DFT results

Q: What does PBEsol+DMFT give for MnFe(10-10) (P-3m1, no. 164) (4.2 Å slab)?
A: The largest lasting moment of a d shell in the paramagnet is 1.744 μB, the largest instantaneous moment of a d shell is 2.645 μB and the mass enhancement of the quasiparticles is 2.686.

Q: What does PBEsol+DMFT give for La4Ti2Zn2BiAs3O4 (Fmm2)?
A: The largest lasting moment of a d shell in the paramagnet is 0.463 μB, the largest instantaneous moment of a d shell is 1.710 μB and the mass enhancement of the quasiparticles is 1.320.

Task: estimate the PBEsol+DMFT result for a slab cut parallel to the (0001) plane of TaNb2Co9 (thickness t ≈ 12 Å (ordered-cell indices), Al substitution at the outermost Co sites).
Answer: largest lasting moment of a d shell in the paramagnet 0.252 μB, largest instantaneous moment of a d shell 1.734 μB and mass enhancement of the quasiparticles 1.388

Q: What does PBEsol+DMFT give for an In substitutional on Sn in MgMnSn (P4/nmm, no. 129) (sublattice concentration 1/8)?
A: The largest lasting moment of a d shell in the paramagnet is 3.474 μB and the largest instantaneous moment of a d shell is 3.621 μB.

Q: What does PBEsol+DMFT give for a Si substitutional on Cr in CrIr3 (Pm-3m, no. 221) (sublattice concentration 1/8)?
A: The largest lasting moment of a d shell in the paramagnet is 1.187 μB and the largest instantaneous moment of a d shell is 2.328 μB.

Task: estimate the PBEsol+DMFT result for a neutral Au vacancy in Ni3AuO (Pm-3m) (35-atom cell).
Answer: largest lasting moment of a d shell in the paramagnet 0.374 μB and largest instantaneous moment of a d shell 1.044 μB

Task: estimate the PBEsol+DMFT result for In2MnZr2Se6(1 1 0) (C2/m, no. 12) (10.9 Å slab).
Answer: largest lasting moment of a d shell in the paramagnet 4.792 μB and largest instantaneous moment of a d shell 4.814 μB

Task: estimate the PBEsol+DMFT result for wolframite-type NiMoO4 (P2/c, no. 13) (remark: not the ground state).
Answer: largest lasting moment of a d shell in the paramagnet 1.814 μB and largest instantaneous moment of a d shell 1.872 μB

Task: estimate the PBEsol+DMFT result for Cd substituting for V (site 1 of 3) in V5S8 (C2/m) (1 in 10).
Answer: largest lasting moment of a d shell in the paramagnet 1.979 μB and largest instantaneous moment of a d shell 2.414 μB

Task: estimate the PBEsol+DMFT result for a slab cut parallel to the (10-10) plane of Ti6SnSb2 (roughly 12 angstroms thick, using the ordered phase's crystallographic axes).
Answer: largest lasting moment of a d shell in the paramagnet 0.753 μB, largest instantaneous moment of a d shell 1.780 μB and mass enhancement of the quasiparticles 1.594

Q: What does PBEsol+DMFT give for Sn substituting for As in Ba2MnAs2O8 (P-1) (1 in 4)?
A: The largest lasting moment of a d shell in the paramagnet is 4.830 μB and the largest instantaneous moment of a d shell is 4.847 μB.

Q: What does PBEsol+DMFT give for an As substitutional on vanadium in Cu3Au-type VPt3 (25% As doping)?
A: The largest lasting moment of a d shell in the paramagnet is 1.187 μB and the largest instantaneous moment of a d shell is 2.151 μB.

Task: estimate the PBEsol+DMFT result for a neutral vacancy on the Y sublattice (site 3 of 4) in Y4MnGe8 (Pmm2, no. 25) (26-atom supercell).
Answer: largest lasting moment of a d shell in the paramagnet 1.834 μB and largest instantaneous moment of a d shell 2.526 μB

Task: estimate the PBEsol+DMFT result for a slab cut parallel to the (10-10) plane of LaScPd2Ga2 (≈12 Å thick, Ga → In substitution at the outermost Ga sites).
Answer: largest lasting moment of a d shell in the paramagnet 0.023 μB, largest instantaneous moment of a d shell 0.776 μB and mass enhancement of the quasiparticles 1.005

Q: What does PBEsol+DMFT give for Mn3Ir4Ga (Pmmm, no. 47)?
A: The largest lasting moment of a d shell in the paramagnet is 2.849 μB and the largest instantaneous moment of a d shell is 3.197 μB.

Q: What does PBEsol+DMFT give for La2Mn2Rh3B4 (Fmmm, no. 69)?
A: The largest lasting moment of a d shell in the paramagnet is 1.772 μB and the largest instantaneous moment of a d shell is 2.456 μB.